ZrRh6Ge4 in No. 187 was studied in r²SCAN, where its mass density equals 10.02 g/cm3, its energy relative to the most stable decomposition products equals 9 meV/atom, its cohesive energy per atom equals 5.57 eV per atom and its DOS at the Fermi level equals 0.37 per eV per atom. TmCu2Ge2 in No. 139 was studied in r²SCAN+rVV10, where its mass density equals 9.11 g/cm3, its energy relative to the most stable decomposition products equals -16 meV/atom and its DOS at the Fermi level equals 0.19 per eV per atom. V2MoMnB4 in Pmm2 was studied in r²SCAN, where its mass density equals 6.64 g/cm3, its energy relative to the most stable decomposition products equals 22 meV/atom, its cohesive energy per atom equals 6.06 eV per atom and its DOS at the Fermi level equals 0.33 per eV per atom. Within r²SCAN, Ag3O in No. 162 is found to have a mass density of 9.23 g/cm3, an energy relative to the most stable decomposition products of -16 meV/atom and a DOS at the Fermi level of 0.14 per eV per atom. Within r²SCAN, Mn5Ni8Sn3 in R-3m is found to have a mass density of 8.55 g/cm3, an energy relative to the most stable decomposition products of 22 meV/atom, a cohesive energy per atom of 4.19 eV per atom and a DOS at the Fermi level of 0.56 per eV per atom. Mg2Sn3O8 in No. 212 was studied in r²SCAN, where its mass density equals 5.36 g/cm3, its energy relative to the most stable decomposition products equals 56 meV/atom and its cohesive energy per atom equals 4.92 eV per atom. bixbyite In2O3 in Ia-3 was studied in r²SCAN, where its mass density equals 7.03 g/cm3, its energy relative to the most stable decomposition products equals -516 meV/atom and its cohesive energy per atom equals 4.50 eV per atom. Experiment gives In2O3 (Ia-3) a density of 7.18 g/cm³ (bcc) and a cohesive energy of 2152 kJ/mol (cubic, atomization energy at 0 K). AuHg in No. 194 was studied in r²SCAN, where its mass density equals 14.38 g/cm3, its energy relative to the most stable decomposition products equals -16 meV/atom, its cohesive energy per atom equals 1.97 eV per atom and its DOS at the Fermi level equals 0.22 per eV per atom. Within r²SCANh, Ba2W3O10 in No. 12 is found to have a mass density of 8.12 g/cm3 and an energy relative to the most stable decomposition products of 57 meV/atom. Within r²SCAN, Sr2CeO4 in No. 55 is found to have a mass density of 5.51 g/cm3, an energy relative to the most stable decomposition products of -36 meV/atom and a cohesive energy per atom of 6.04 eV per atom. AcN in No. 186 was studied in r²SCAN, where its mass density equals 8.02 g/cm3, its energy relative to the most stable decomposition products equals -173 meV/atom and its cohesive energy per atom equals 5.45 eV per atom. Within r²SCAN+rVV10, ordered Ag2Te0.5S2.5 in No. 2 is found to have a mass density of 5.53 g/cm3, an energy relative to the most stable decomposition products of 60 meV/atom and a cohesive energy per atom of 3.09 eV per atom. La5AsTe4 in Immm was studied in r²SCAN, where its mass density equals 6.38 g/cm3, its energy relative to the most stable decomposition products equals 15 meV/atom, its cohesive energy per atom equals 5.01 eV per atom and its DOS at the Fermi level equals 0.61 per eV per atom. YMg2In3 in No. 123 was studied in r²SCAN, where its mass density equals 5.58 g/cm3, its energy relative to the most stable decomposition products equals 42 meV/atom and its DOS at the Fermi level equals 0.46 per eV per atom. Within r²SCAN, MgAlO(BO3) in No. 37 is found to have a mass density of 2.70 g/cm3, an energy relative to the most stable decomposition products of 93 meV/atom and a cohesive energy per atom of 6.20 eV per atom. Experiment gives MgAlO(BO3) (sinhalite, Pnma) a density of 3.48 g/cm³ (single crystal). Within r²SCAN+rVV10, HgCd2SeS2 in No. 36 is found to have a mass density of 5.98 g/cm3, an energy relative to the most stable decomposition products of 29 meV/atom and a cohesive energy per atom of 2.62 eV per atom. Y6FeSi2S14 in No. 143 was studied in r²SCAN, where its mass density equals 3.82 g/cm3, its energy relative to the most stable decomposition products equals -10 meV/atom and its cohesive energy per atom equals 5.30 eV per atom. BaDy2O4 in No. 62 was studied in r²SCAN, where its mass density equals 8.04 g/cm3 and its energy relative to the most stable decomposition products equals -26 meV/atom. Within r²SCAN, CaLaGe2 in Amm2 is found to have a mass density of 5.21 g/cm3, an energy relative to the most stable decomposition products of 44 meV/atom, a cohesive energy per atom of 4.27 eV per atom and a DOS at the Fermi level of 0.65 per eV per atom. Within optB86b-vdW, KOsSi in No. 129 is found to have a mass density of 6.23 g/cm3, an energy relative to the most stable decomposition products of 238 meV/atom and a DOS at the Fermi level of 0.55 per eV per atom. GaGe2Sb in No. 122 was studied in r²SCAN+rVV10, where its mass density equals 5.44 g/cm3, its energy relative to the most stable decomposition products equals 111 meV/atom and its cohesive energy per atom equals 3.48 eV per atom. 2H-MoSe2 was studied in r²SCAN+rVV10, where its mass density equals 6.81 g/cm3, its energy relative to the most stable decomposition products equals -236 meV/atom and its cohesive energy per atom equals 4.56 eV per atom. In experiments on it, the density is 6.9 g/cm³ (hexagonal, 298 K) and the cohesive energy is 4.55 eV per atom (heats of formation). Within r²SCAN, YZn2SbO6 in R3 is found to have a mass density of 6.24 g/cm3 and a cohesive energy per atom of 4.79 eV per atom. Within PBEsol, YRh2Si in No. 194 is found to have a mass density of 8.27 g/cm3, an energy relative to the most stable decomposition products of -13 meV/atom and a DOS at the Fermi level of 0.34 per eV per atom.